Calculated properties

Cd2MgO4Sn in Amm2 by MACE-MPA-0+D3(BJ) (machine-learned potential) (remark: doubtful: it relaxed to a cell whose proportions differ from the given one's by over 8%; without LO-TO splitting) -> highest zone-center phonon frequency 594 cm⁻¹
ordered Ga0.5In0.5Sb in C2/m by SevenNet-0 (machine-learned potential) (remark: without LO-TO splitting) -> highest zone-center phonon frequency 108 cm⁻¹